First-principles data

Task: estimate the r2SCAN+U result for Lu5Cu3O12 (#1).
Answer: bulk modulus 158 GPa

Task: estimate the r2SCAN result for a (010)-oriented surface of ordered Sn0.5Ge0.5 (#58).
Answer: surface energy 0.81 J/m2

Q: What does r2SCAN give for Ca3LaAlAs4 (#218)?
A: The density is 4.11 g/cm³, the energy above competing phases is 43 meV/atom and the cohesive energy is 4.16 eV/atom.

Task: estimate the r2SCAN result for V7CrGa4N4 (#6).
Answer: formation energy -0.81 eV/atom

Task: estimate the r2SCAN result for FeCo2B (#62).
Answer: density 8.05 g/cm³, energy above competing phases 74 meV/atom, cohesive energy 5.26 eV/atom and states at Fermi level 0.59 per eV per atom

Q: What does HSE06 give for Ba2Hg6Sc3CrOs4O24 (R-3)?
A: The calculated band gap is 1.46 eV.

Q: What does r2SCAN give for ScTiPt2 (#8)?
A: The calculated band gap is 0.00 eV.

Task: estimate the r2SCAN result for PbGe2O6 (#60).
Answer: formation energy -1.50 eV/atom

Task: estimate the r2SCAN result for MgMn7 (#229).
Answer: volume 15.6 Å³/atom

Q: What does r2SCAN give for Ta3Fe2Si (C2/m) (remark: the magnetic order is undecided)?
A: The largest atomic moment is 2.28 μB, the magnetisation is 0.05 T, the size of the spin polarisation at Fermi level is 10 % and the lead of parallel spins over the best other order is -12 meV per magnetic atom.

Q: What does BEEF-vdW give for GeIr2O6 (#14) (compare: mixture)?
A: The formation energy in BEEF-vdW is -1.020 eV per atom, the spread of the formation energy over BEEF-vdW's ensemble is 0.244 eV per atom, the spread of the energy above the mixture of its competing phases is 3 meV per atom and the share of the ensemble in which it lies below the mixture of its competing phases is 0.00 %.

Task: estimate the r2SCAN result for Li6LaAs3 (#160).
Answer: density 3.57 g/cm³, energy above competing phases 26 meV/atom and cohesive energy 3.21 eV/atom

Q: What does r2SCAN give for the (011) surface of MnS (Ibam)?
A: The surface energy is 0.38 J/m2.

Q: What does r2SCAN give for Al2WO5 (#123)?
A: The volume is 11.2 Å³/atom.

Q: What does r2SCAN give for Mn3Ru (#123)?
A: The magnetic moment is 1.03 μB/atom.

Task: estimate the r2SCAN+rVV10 result for CoPt2IrTe6 (P-1) (remark: the magnetic order is undecided).
Answer: magnetic moment 0.14 μB/atom

Task: estimate the r2SCAN+rVV10 result for VAu5BeSb3 (Pmma).
Answer: magnetic moment 0.00 μB/atom

Q: What does r2SCANh give for ordered Ga0.5Al0.5N (#26)?
A: The calculated least direct gap is 4.35 eV, the density is 4.79 g/cm³ and the energy above competing phases is 3 meV/atom.

Task: estimate the r2SCAN result for YInN2 (#160).
Answer: volume 15.3 Å³/atom

Q: What does r2SCAN give for SrCaSn4 (P-3m1)?
A: The density is 5.25 g/cm³, the energy above competing phases is 39 meV/atom, the cohesive energy is 3.36 eV/atom and the states at Fermi level is 0.10 per eV per atom.

Task: estimate the r2SCAN+U result for SrMnO2(SO4) (#2).
Answer: formation energy -2.10 eV/atom

Q: What does r2SCAN give for CaAlO2 (#7)?
A: The density is 3.26 g/cm³, the energy above competing phases is 68 meV/atom, the cohesive energy is 5.80 eV/atom and the states at Fermi level is 0.07 per eV per atom.

Q: What does r2SCAN give for FeCo4Ga (#12)?
A: The largest atomic moment is 3.01 μB, the magnetisation is 1.67 T, the size of the spin polarisation at Fermi level is 57 % and the lead of parallel spins over the best other order is 52 meV per magnetic atom.

Q: What does r2SCAN+rVV10 give for Y2Cu3As4 (#129)?
A: The density is 6.88 g/cm³, the energy above competing phases is 58 meV/atom, the cohesive energy is 4.49 eV/atom and the states at Fermi level is 0.26 per eV per atom.

Task: estimate the the learned potential PET-MAD, at its own relaxed structure and not DFT's result for AuGeN (#11).
Answer: volume in a learned potential, at its own relaxed structure 14.85 Å³ per atom, formation energy in a learned potential, at its own relaxed structures -0.023 eV per atom and energy above rivals in a learned potential, at its own relaxed structures 69 meV per atom

Task: estimate the r2SCAN+rVV10 result for the (001) surface of As2TeS2 (Cc).
Answer: surface energy 0.22 J/m2

Task: estimate the r2SCAN result for ZnMoS4 (#82).
Answer: volume 24.7 Å³/atom

Task: estimate the r2SCAN result for a (01-18)-oriented surface of ordered Sc0.75Al0.25N (#166).
Answer: surface energy 1.28 J/m2

Q: What does r2SCAN give for HfNiSi (Pnma)?
A: The density is 10.18 g/cm³, the energy above competing phases is -44 meV/atom, the cohesive energy is 6.14 eV/atom and the states at Fermi level is 0.12 per eV per atom.

Q: What does r2SCAN+U give for NiIn2O5 (#14)?
A: The volume is 11.3 Å³/atom.

Q: What does r2SCAN give for Y3Si6N11 (#100)?
A: The volume is 11.9 Å³/atom.

Q: What does HSE06 give for Mg3(BO3)(CO3)(OH) (#8)?
A: The magnetic moment is 0.00 μB/atom.